Simulation summary

formula & symmetry & system & method & result \\
\hline
BaCuSn & P-6m2 & - & r²SCAN & bulk resistivity × MFP, basal plane 13.44 10⁻¹⁶ Ω m²; ρλ product along [001] 86.62 10⁻¹⁶ Ω m² \\
YAu2 & I4/mmm & - & r²SCAN & bulk resistivity × MFP, basal plane 17.23 10⁻¹⁶ Ω m²; ρλ product along [001] 13.70 10⁻¹⁶ Ω m² \\
LaIrGa3 & I4mm & - & GGA-PBEsol & bulk resistivity × MFP, basal plane 9.931 10⁻¹⁶ Ω m²; ρλ product along [001] 22.62 10⁻¹⁶ Ω m²; Poisson's ratio (Voigt–Reuss–Hill average) 0.353; longitudinal wave velocity of the polycrystalline aggregate 3.930 km s⁻¹; shear sound speed (polycrystalline) 1.873 km s⁻¹; θ_D from elastic constants 233.3 K \\
RuIr3 & I4/mmm & - & GGA-PBEsol & bulk resistivity × MFP, basal plane 3.878 10⁻¹⁶ Ω m²; ρλ product along [001] 4.037 10⁻¹⁶ Ω m² \\
SrAuZn2Ge & I4mm & - & GGA-PBEsol & bulk resistivity × MFP, basal plane 16.59 10⁻¹⁶ Ω m²; ρλ product along [001] 12.55 10⁻¹⁶ Ω m²; Poisson's ratio (Voigt–Reuss–Hill average) 0.300; longitudinal wave velocity of the polycrystalline aggregate 3.850 km s⁻¹; shear sound speed (polycrystalline) 2.057 km s⁻¹; θ_D from elastic constants 252.1 K \\
GaSbAs2 & R-3m & lattice fixed to that of GaAlAs2 & SOGGA & bulk resistivity × MFP, basal plane 8.972 10⁻¹⁶ Ω m²; ρλ product along [001] 8.092 10⁻¹⁶ Ω m² \\
NbNi2Mg & P4/mmm & - & r²SCAN & bulk resistivity × MFP, basal plane 11.55 10⁻¹⁶ Ω m²; ρλ product along [001] 15.54 10⁻¹⁶ Ω m² \\
NbRuC & P3m1 & - & BEEF-vdW & bulk resistivity × MFP, basal plane 9.614 10⁻¹⁶ Ω m²; ρλ product along [001] 6.166 10⁻¹⁶ Ω m² \\
Ti2AuAgAl2 & P-6m2 & - & GGA-PBEsol & bulk resistivity × MFP, basal plane 28.63 10⁻¹⁶ Ω m²; ρλ product along [001] 4.806 10⁻¹⁶ Ω m²; Poisson's ratio (Voigt–Reuss–Hill average) 0.304; longitudinal wave velocity of the polycrystalline aggregate 5.221 km s⁻¹; shear sound speed (polycrystalline) 2.772 km s⁻¹; θ_D from elastic constants 365.7 K \\
Sc2Ir3Ga & R-3m & - & GGA-PBEsol & bulk resistivity × MFP, basal plane 17.50 10⁻¹⁶ Ω m²; ρλ product along [001] 7.976 10⁻¹⁶ Ω m²; Poisson's ratio (Voigt–Reuss–Hill average) 0.324; longitudinal wave velocity of the polycrystalline aggregate 4.940 km s⁻¹; shear sound speed (polycrystalline) 2.522 km s⁻¹; θ_D from elastic constants 332.6 K \\
NbRu3 & I4/mmm & - & GGA-PBEsol & bulk resistivity × MFP, basal plane 5.739 10⁻¹⁶ Ω m²; ρλ product along [001] 5.281 10⁻¹⁶ Ω m² \\
BaLuTe2 & P4/mmm & - & r²SCAN & bulk resistivity × MFP, basal plane 21.19 10⁻¹⁶ Ω m²; ρλ product along [001] 22.81 10⁻¹⁶ Ω m² \\
HfIr2Zn & P4/mmm & - & r²SCAN & bulk resistivity × MFP, basal plane 28.62 10⁻¹⁶ Ω m²; ρλ product along [001] 19.87 10⁻¹⁶ Ω m² \\
Sc3Zn2Ga & P4/mmm & - & GGA-PBEsol & bulk resistivity × MFP, basal plane 13.67 10⁻¹⁶ Ω m²; ρλ product along [001] 17.67 10⁻¹⁶ Ω m²; Poisson's ratio (Voigt–Reuss–Hill average) 0.269; longitudinal wave velocity of the polycrystalline aggregate 5.331 km s⁻¹; shear sound speed (polycrystalline) 2.997 km s⁻¹; θ_D from elastic constants 378.7 K \\
TaIrRhAl & I-4m2 & - & r²SCAN & bulk resistivity × MFP, basal plane 53.29 10⁻¹⁶ Ω m²; ρλ product along [001] 16.52 10⁻¹⁶ Ω m² \\
Zn3C & R-3m & - & r²SCAN & bulk resistivity × MFP, basal plane 8.326 10⁻¹⁶ Ω m²; ρλ product along [001] 12.61 10⁻¹⁶ Ω m² \\